Calculated properties

RuO4 adsorbed on low-cristobalite SiO₂(101) carrying 4.9 single (non-geminal) silanols per nm² (lateral cell area 1.63 nm², under 10 Pa of gas) was studied in transition-state theory on optB88-vdW//r2SCAN+rVV10 (remark: not checked against measurements), where its log10 of the equilibrium site occupancy (fraction of sites) by the intact molecule at 250 °C, neglecting reactions equals -7.3.
Within transition-state theory on optB88-vdW//r2SCAN+rVV10, (cyclopentadienyl)tris(dimethylamido)hafnium adsorbed on a full inhibitor layer of isopropanol (bound by iPrOH → C3H7O* + ½ H2; 4.0 per nm²), less one molecule per cell, on bare W(110) (1.48 nm² cell, gas at 10 Pa) (remark: not checked against measurements; with estimated vibrations) is found to have a log10 of the equilibrium site occupancy (fraction of sites) by the intact molecule at 250 °C, neglecting reactions of -7.2.
Mo(CO)6 adsorbed on a full inhibitor layer of acetylacetone (enol) (bound by Hacac + NH2* → C5H7O2* + NH3; 3.4 per nm²), less one molecule per cell, on amorphous Si₃N₄ with 4.3 NH₂ and 4.3 NH per 100 Å² of surface (lateral cell area 1.16 nm², under 10 Pa of gas) was studied in transition-state theory on r2SCAN+rVV10 (remark: not checked against measurements; one patch of a glass that a learned potential made; the slab has a lower form; with estimated vibrations), where its log10 of the equilibrium site occupancy (fraction of sites) by the intact molecule at 250 °C, neglecting reactions equals -7.1.
(cyclopentadienyl)trimethoxohafnium adsorbed on a full inhibitor layer of butanethiol (bound by BuSH → C4H9S* + ½ H2; 5.7 per nm²), less one molecule per cell, on clean Ru(0001) (lateral cell area 1.57 nm², under 10 Pa of gas) was studied in transition-state theory on rev-vdW-DF2//r2SCAN+rVV10 (remark: not checked against measurements; with estimated vibrations), where its log10 of the equilibrium site occupancy (fraction of sites) by the intact molecule at 250 °C, neglecting reactions equals -10.1.
Within transition-state theory on r2SCAN+rVV10, RuO4 adsorbed on a full inhibitor layer of benzotriazole (bound by benzotriazole → C6H4N3* + ½ H2; 4.7 per nm²), less one molecule per cell, on clean Cu(111) (lateral cell area 1.48 nm², under 10 Pa of gas) (remark: not checked against measurements; it binds more strongly between the inhibitors; the adsorbed precursor is ionized, so this holds only at about one per cell; with estimated vibrations) is found to have a log10 of the equilibrium site occupancy (fraction of sites) by the intact molecule at 250 °C, neglecting reactions of -4.8.
Within transition-state theory on r2SCAN+rVV10, WCl5 adsorbed on a full inhibitor layer of aniline (bound by aniline + OH* → C6H6N* + H2O; 4.5 per nm²) on amorphous Al₂O₃ with 7.2×10¹⁴ OH/cm² (lateral cell area 1.11 nm², under 10 Pa of gas) (remark: not checked against measurements; one patch of a glass that a learned potential made; the slab has a lower form; with estimated vibrations) is found to have a log10 of the equilibrium site occupancy (fraction of sites) by the intact molecule at 400 °C, neglecting reactions of -10.4.
FC6H4NH2 adsorbed on amorphous HfO₂ with 6.7×10¹⁴ OH/cm² (lateral cell area 1.19 nm², under 10 Pa of gas) was studied in transition-state theory on HSE06-D3(BJ)//r2SCAN+rVV10 (remark: not checked against measurements; one patch of a glass that a learned potential made), where its log10 of the equilibrium site occupancy (fraction of sites) by the intact molecule at 250 °C, neglecting reactions equals -0.6.